r²SCAN molecular dynamics predicts that the recoil ejection of GeH from the surface of Ge(100)-(2×1) with one OH and one H on each dimer, all OH on the same side of the dimer row (kick along the outward normal to the group GeH as a whole, which has 3 Ge-Ge bonds to the surface and whose Ge lies 2.12 Å below the highest atom, 1.28 nm² cell at 0 K) (remark: not checked against measurements) has an estimated residual outward kinetic energy of GeH after escape, for a recoil energy of 8.223 eV of 0.65 eV.